DFT results

At the SCAN+rVV10 level, triclinic Co₄Se₄Br₃Cl (space group P1) (remark: doubtful: it includes the strain energy of another functional's geometry) shows a ΔE_f of -0.6 eV/atom.

At the PBEsol level, a substitutional tin impurity at the vanadium site (6-fold site) in monoclinic V₃Ti₂C₄ (space group C2/m) (site fraction 1/9) shows an electronic DOS in a window of about ±0.4 eV centered on the Fermi energy of 0.463 states/eV per atom.

According to LDA, a substitutional cobalt impurity at the gallium site in gallium phosphide (site fraction 1/27) (remark: doubtful: it includes the strain energy of another functional's geometry) has a substitution energy of 1.5 eV.

According to HSE06, orthorhombic PtTa₅ (space group Cmmm) (remark: doubtful: it includes the strain energy of another functional's geometry) has a ΔE_f of -0.3 eV/atom.

According to vdW-DF3-opt2, the (1 0 0) face of orthorhombic HCdOF (space group Pmn2₁) (thickness t = 12.1 Å) (remark: doubtful: it includes the strain energy of another functional's geometry) has a surface energy γ of 0.8 J m-2.

According to r2SCAN, a substitutional antimony impurity at the tellurium site (site 1 of 2) in monoclinic Zn₃SSeTe (space group Pm) (site fraction 1/4) has a length of lattice vector a of 7.078 angstrom, a lattice constant b of 3.984 angstrom, a cell parameter along the c axis of 9.951 angstrom, an avg. dopant–NN distance (4 neighbors) of 2.576 angstrom and a change in average atomic volume of -0.311 %.

At the r2SCAN-L level, a substitutional mercury impurity at the gallium site in tetragonal GaZr₄Sb (space group P4/mcc) (site fraction 1/4) shows an electronic DOS in a window of about ±0.4 eV centered on the Fermi energy of 0.742 states/eV per atom.

According to r2SCAN+D3(BJ)+SOC, a neutral Ti vacancy in TiV2Sn (space group P42/mmc) (32-atom cell, from the pure elements) has an E_f of 1.5 eV.

According to HSE06, the (1 0 1) face of tetragonal Zn₅Zr₄Ca (space group P4/mmm) (thickness t = 13.2 Å) (remark: doubtful: it includes the strain energy of another functional's geometry) has a surface energy γ of 1.7 J m-2.

According to r2SCAN+rVV10, the (1 0 0) face of tetragonal Pd₄Nb (space group I4/m) (thickness t = 6.2 Å) has a work function φ of 4.5 eV.

At the PBEsol level, a neutral cadmium vacancy (site 3 of 3) in trigonal ordered Cd₀.₅Zn₀.₅S (space group P3m1) (36-atom supercell) (remark: doubtful: the moment doesn't fit the electron count, so bands are partly filled on this k-mesh) shows a total magnetization of the cell of 0.692 μB and a largest local magnetic moment (spin contribution) of 0.087 μB.

According to r2SCAN, a neutral sulfur vacancy (next to 2 Ba and 4 Sr) in orthorhombic ordered Ba₀.₂₅Sr₀.₇₅S (space group Cmmm) (supercell size: 48 atoms, reference: pure elements) has an E_f of 5.4 eV.

At the rVV10 level, a nanosheet of monoclinic CuPdBr₆ (space group C2/m) (1-layer slab) shows a cleaving energy of 0.3 J m-2.

According to PBEsol, a substitutional nitrogen impurity at the sulfur site in rhombohedral AuTa₁₄S₂ (space group R3̄) (site fraction 1/4) has an electronic DOS in a window of about ±0.4 eV centered on the Fermi energy of 0.714 states/eV per atom.

At the r2SCAN level, a substitutional tin impurity at the magnesium site (site 2 of 3) in hexagonal InMg₇ (space group P6̄m2) (2.38% Sn doping) shows a length of lattice vector a of 6.390 angstrom, a cell parameter along the c axis of 5.128 angstrom, an avg. dopant–NN distance (12 neighbors) of 3.188 angstrom and a change in average atomic volume of 0.180 %.

According to r2SCAN+D3(BJ)-ATM, a neutral titanium vacancy in orthorhombic cadmium titanate (space group Pmc2₁) (40-atom supercell) has a total magnetization of the cell of 4 μB and a largest local magnetic moment (spin contribution) of 0.836 μB.